DFT results

| Formula | Case | Functional | Remark | Result |
|---|---|---|---|---|
| SiCl4 on a tetragonal MoSi2(110) surface terminated by both Mo and Si atoms | - | RPBE//rev-vdW-DF2 | the same calculation in rev-vdW-DF2 missed its lab check on binding energies | adsorption Gibbs free energy ΔG_ads(T, p) at T = 200 °C and p = 10 Pa, harmonic approximation 0.81 eV; adsorption Gibbs free energy ΔG_ads(T, p) at T = 300 °C and p = 10 Pa, harmonic approximation 1.05 eV; adsorption Gibbs free energy ΔG_ads(T, p) at T = 400 °C and p = 10 Pa, harmonic approximation 1.28 eV |
| substitutional Ga on an Hf site near the amorphous HfO2/amorphous InGaZn4O7 interface | 6.1 Å into the amorphous HfO2 from interface 1, at a site bonded to 7 O | r²SCAN | one site in one model; includes a wider rearrangement of the stack; the same calculation in HSE06 missed its lab check | +1/-1 trap level above the valence band edge of amorphous InGaZn4O7 0.70 eV |